{"compound": "Si2Ti", "space_group": "Cmcm", "system": "freestanding nanowire (growth direction [001], diameter 0.95 nm), wire stoichiometry Ti6Si12, 18 atoms in the 1D unit cell", "method": "r2SCAN meta-GGA", "proportion of bulk bonds up to 3.1 Å long missing from the unrelaxed as-cut structure [%]": 28, "fraction of atoms with CN < CN_bulk in the ideal bulk-truncated structure [%]": 67}
{"compound": "Ti", "space_group": "P63/mmc", "system": "freestanding nanowire (growth direction [2-1-10], diameter 0.87 nm), 10 atoms/cell", "method": "r2SCAN meta-GGA", "proportion of bulk bonds up to 3.45 Å long missing from the unrelaxed as-cut structure [%]": 30, "fraction of atoms with CN < CN_bulk in the ideal bulk-truncated structure [%]": 80}
{"compound": "Pt2Si", "space_group": "I4/mmm", "system": "freestanding nanowire (growth direction [110], diameter 0.8 nm), wire stoichiometry Pt12Si6, 18 atoms in the 1D unit cell", "method": "r2SCAN meta-GGA", "proportion of bulk bonds up to 2.97 Å long missing from the unrelaxed as-cut structure [%]": 28, "fraction of atoms with CN < CN_bulk in the ideal bulk-truncated structure [%]": 83}
{"compound": "RhSi", "space_group": "P213", "system": "freestanding nanowire (growth direction [111], diameter 1.3 nm), wire stoichiometry Rh42Si42, 84 atoms in the 1D unit cell", "method": "r2SCAN meta-GGA", "proportion of bulk bonds up to 2.98 Å long missing from the unrelaxed as-cut structure [%]": 20, "fraction of atoms with CN < CN_bulk in the ideal bulk-truncated structure [%]": 61}